{"compound": "Zr(1 1 0) surface", "space_group": "Fm-3m, no. 225", "system": "t_film = 7.9 Å", "method": "EAM (force field)", "surface energy per unit area [J m-2]": 1.63, "experiment": "Zr (α (hcp), P63/mmc): mean surface energy 1.9 J/m²"}
{"compound": "La2AuZnSi2", "space_group": "P-6m2", "system": "neutral La vacancy, 24-atom cell, from the pure elements", "method": "WC", "remark": "doubtful: it includes the strain energy of another functional's geometry", "ΔEf [eV]": 4.27}
{"compound": "TlRbS5", "space_group": "Cm, no. 8", "system": "neutral vacant thallium site (Va_Tl), 28-atom simulation cell", "method": "LDA", "total spin magnetic moment of the cell [Bohr magnetons]": 1, "largest local magnetic moment (spin contribution) [Bohr magnetons]": 0.152}
{"compound": "In4Cu4Te3SeS4", "space_group": "P1, no. 1", "method": "r2SCAN", "isotropic aggregate VS [km/s]": 2.061, "Debye temperature derived from elastic moduli [K]": 235.8}
{"compound": "Ag3Ni2PtO6", "space_group": "C2/m, no. 12", "system": "neutral vacant oxygen site (Va_O) (site 1 of 2), 36-atom supercell, elemental reference states", "method": "r²SCAN+rVV10", "remark": "doubtful: it includes the strain energy of another functional's geometry", "ΔEf [eV]": 2.64}
{"compound": "Ta3Li2N5", "space_group": "C2/m, no. 12", "system": "substitutional niobium impurity at the tantalum site (Nb_Ta) (site 2 of 3), Nb doping level: 8.33%", "method": "PBEsol+DMFT", "maximum long-time d-shell magnetic moment in the paramagnetic phase [Bohr magnetons]": 0.045, "maximum instantaneous local moment of a d shell [Bohr magnetons]": 1.583}
{"compound": "NbTiCAs", "space_group": "P-6m2, no. 187", "system": "substitutional antimony impurity at the arsenic site (Sb_As) (next to 6 Ti), 1/8 substitution", "method": "HSE06", "remark": "doubtful: it includes the strain energy of another functional's geometry", "energy of substitution [eV]": 1.43}
{"compound": "Ni8Co3Fe(10-10) surface", "space_group": "P-31m, no. 162", "system": "t_film = 11.0 Å", "method": "PBEsol", "E_vac − EF [eV]": 4.61}
{"compound": "Mo3WSe5Te3", "space_group": "Pm, no. 6", "system": "neutral selenium self-interstitial (Se_i), 24-atom simulation cell", "method": "GW (G0W0 from PBEsol)", "remark": "doubtful: the cell, or its vacuum, may be too small for this result", "calculated widest gap in the density of states around EF [eV]": 0.591, "calculated HOMO-LUMO gap [eV]": 0.591}
{"compound": "Mo3WGe5Si3", "space_group": "P4mm, no. 99", "system": "neutral vacant tungsten site (Va_W), 48-atom supercell, elemental reference states", "method": "r²SCAN-L", "remark": "doubtful: it includes the strain energy of another functional's geometry", "ΔEf [eV]": 2.52}
{"compound": "ScZrRuCo", "space_group": "F-43m", "system": "(110) surface, 8.9 Å film", "method": "PBEsol", "surface energy per unit area [J m-2]": 2.11}
{"compound": "Nb2W2Mo", "space_group": "Fmm2", "system": "(110) surface, 9.1 Å film", "method": "HISS", "E_vac − EF [eV]": 3.98}
{"compound": "Hg4Au3AgS4", "space_group": "P-1, no. 2", "method": "r2SCAN", "conduction-band effective mass [m_e]": 0.27}
{"compound": "NiCoB(0 1 0) surface", "space_group": "Fdd2, no. 43", "system": "t_film = 4.6 Å", "method": "LDA", "N(E) within ~0.2 eV of EF [states/eV per atom]": 1.024, "spin polarization P close to the Fermi level [%]": -38.89, "largest local magnetic moment (spin contribution) [Bohr magnetons]": 0.655}
{"compound": "GaAlTe5", "space_group": "I-4, no. 82", "method": "LDA", "volume per atom [Å3/atom]": 29.1}
{"compound": "L12 Cu3Pd(3 1 1) surface", "system": "t_film = 4.4 Å", "method": "r2SCAN", "surface energy per unit area [J m-2]": 1.81}
{"compound": "Zn2SrF6(0 1 0) surface", "space_group": "C2/m, no. 12", "system": "t_film = 4.0 Å", "method": "HSE06", "calculated lowest direct band-gap energy E_dir [eV]": 6.936}
{"compound": "Hf2ZrTaSi2", "space_group": "Fmm2", "system": "Nb substituting for Hf, 1 in 12", "method": "PET-MAD-S 1.6 (machine-learned potential)", "energy of substitution [eV]": 0.22}
{"compound": "Y2GeO5", "space_group": "C2/c", "system": "Zn substituting for Ge, 1 in 4", "method": "PBEsol", "total spin magnetic moment of the cell [Bohr magnetons]": 2, "largest local magnetic moment (spin contribution) [Bohr magnetons]": 0.395}
{"compound": "SnAu2In2", "space_group": "P-3m1, no. 164", "system": "substitutional copper impurity at the gold site (Cu_Au), 1/12 substitution", "method": "PBEsol", "N(E) within ~0.4 eV of EF [states/eV per atom]": 0.412}
{"compound": "Hg2MgTe3(1 0 0) surface", "space_group": "Cmc21, no. 36", "system": "t_film = 13.7 Å", "method": "r2SCAN", "EA [eV]": 4.13}
{"compound": "L10 CuAu", "system": "substitutional antimony impurity at the gold site (Sb_Au), 1/16 substitution", "method": "PBEsol+D3", "N(E) within ~0.4 eV of EF [states/eV per atom]": 0.268}
{"compound": "CoIr2Ge4", "system": "(110) surface slab, thickness ≈ 10 Å, indices referred to the ordered cell", "method": "HSE06", "E_vac − EF [eV]": 4.73}
{"compound": "Ti4Ir3", "space_group": "P-1", "system": "(001) surface, 11.7 Å film", "method": "r2SCAN", "calculated bandgap [eV]": 0.00}